First-principles data

HfW3Se8 in P1 by PBE → theoretical band gap 0.00 eV
rhombohedral Sn6GePb9 in #160 by PET-MAD-S 1.6 (machine-learned potential) (remark: without LO-TO splitting) → highest Γ-point phonon frequency 175 cm-1